DFT results

rhombohedral GaInS₂ (R3m), isolated sheet, 2 monolayers
functional: PBEsol
remark: doubtful
VBM depth below vacuum: 6.31 eV